| crystal | system | theory | remark | result |
|---|---|---|---|---|
| gas-phase reaction SnMe3(OSiMe3) → SnMe3 + OSiMe3 | - | a collision-limit estimate on CCSD(T)//PBE0-D3(BJ) | not checked against measurements | log10 of an upper bound on the high-pressure rate constant in s⁻¹ (200 °C) -28.6; log10 of an upper bound on the high-pressure rate constant in s⁻¹ (300 °C) -20.2; log10 of an upper bound on the high-pressure rate constant in s⁻¹ (400 °C) -14.3 |
| gas-phase reaction [CuH]2 → 2 CuH | - | a collision-limit estimate on ωB97M-V//PBE0-D3(BJ) | not checked against measurements | log10 of an upper bound on the high-pressure rate constant in s⁻¹ (200 °C) 2.1; log10 of an upper bound on the high-pressure rate constant in s⁻¹ (300 °C) 4.4; log10 of an upper bound on the high-pressure rate constant in s⁻¹ (400 °C) 6.0 |
| the gas-phase reaction Al(MeCp)3 → Al(MeCp)2 + MeCp | - | a collision-limit estimate on r2SCAN-D4//PBE0-D3(BJ) | not checked against measurements | log10 of an upper bound on the high-pressure rate constant in s⁻¹ (200 °C) -6.5; log10 of an upper bound on the high-pressure rate constant in s⁻¹ (300 °C) -1.7; log10 of an upper bound on the high-pressure rate constant in s⁻¹ (400 °C) 1.7 |
| gas-phase reaction ZrF4(C2H4) → ZrF4 + C2H4 | - | a collision-limit estimate on CCSD(T)//PBE0-D3(BJ) | not checked against measurements | log10 of an upper bound on the high-pressure rate constant in s⁻¹ (200 °C) 12.8 |
| gas-phase reaction Si(SiH3)(NMe2)3 → Si(SiH3)(NMe2)2 + NMe2 | - | a collision-limit estimate on ωB97M(2)//PBE0-D3(BJ) | not checked against measurements | log10 of an upper bound on the high-pressure rate constant in s⁻¹ (200 °C) -23.1; log10 of an upper bound on the high-pressure rate constant in s⁻¹ (300 °C) -15.5; log10 of an upper bound on the high-pressure rate constant in s⁻¹ (400 °C) -10.2 |
| the gas-phase reaction AlH2(SMe) → AlH2 + SMe | - | a collision-limit estimate on ωB97M(2)//PBE0-D3(BJ) | not checked against measurements | log10 of an upper bound on the high-pressure rate constant in s⁻¹ (200 °C) -24.4; log10 of an upper bound on the high-pressure rate constant in s⁻¹ (300 °C) -17.0; log10 of an upper bound on the high-pressure rate constant in s⁻¹ (400 °C) -11.9 |
| gas-phase reaction Al(GeH3)Cl2 → AlCl2 + GeH3 | - | a collision-limit estimate on CCSD(T)//PBE0-D3(BJ) | not checked against measurements | log10 of an upper bound on the high-pressure rate constant in s⁻¹ (200 °C) -15.0; log10 of an upper bound on the high-pressure rate constant in s⁻¹ (300 °C) -9.4; log10 of an upper bound on the high-pressure rate constant in s⁻¹ (400 °C) -5.5 |
| the gas-phase reaction [InH2I]2 → 2 InH2I | - | a collision-limit estimate on ωB97M(2)//PBE0-D3(BJ) | not checked against measurements | log10 of an upper bound on the high-pressure rate constant in s⁻¹ (200 °C) 5.7; log10 of an upper bound on the high-pressure rate constant in s⁻¹ (300 °C) 7.9; log10 of an upper bound on the high-pressure rate constant in s⁻¹ (400 °C) 9.4 |
| gas-phase reaction [Mg(acac)2]2 → 2 Mg(acac)2 | acac: acetylacetonato | a collision-limit estimate on r2SCAN-D4//PBE0-D3(BJ) | not checked against measurements | log10 of an upper bound on the high-pressure rate constant in s⁻¹ (200 °C) 5.6; log10 of an upper bound on the high-pressure rate constant in s⁻¹ (300 °C) 8.0; log10 of an upper bound on the high-pressure rate constant in s⁻¹ (400 °C) 9.7 |
| gas-phase reaction SbMe3 → SbMe2 + Me | - | a collision-limit estimate on r2SCAN-D4//PBE0-D3(BJ) | not checked against measurements | log10 of an upper bound on the high-pressure rate constant in s⁻¹ (200 °C) -6.7; log10 of an upper bound on the high-pressure rate constant in s⁻¹ (300 °C) -2.4; log10 of an upper bound on the high-pressure rate constant in s⁻¹ (400 °C) 0.7 |
| gas-phase reaction ZrBr(OMe)3 → ZrBr(OMe)2 + OMe | - | a collision-limit estimate on ωB97M-V//PBE0-D3(BJ) | not checked against measurements | log10 of an upper bound on the high-pressure rate constant in s⁻¹ (200 °C) -32.5; log10 of an upper bound on the high-pressure rate constant in s⁻¹ (300 °C) -23.4; log10 of an upper bound on the high-pressure rate constant in s⁻¹ (400 °C) -17.0 |
| the gas-phase reaction Ir(allyl)(chd) → Ir(chd) + allyl | chd: 1,3-cyclohexadiene | a collision-limit estimate on CCSD(T)//PBE0-D3(BJ) | not checked against measurements; the program warned about an electronic state | log10 of an upper bound on the high-pressure rate constant in s⁻¹ (200 °C) -24.2; log10 of an upper bound on the high-pressure rate constant in s⁻¹ (300 °C) -16.5; log10 of an upper bound on the high-pressure rate constant in s⁻¹ (400 °C) -11.1 |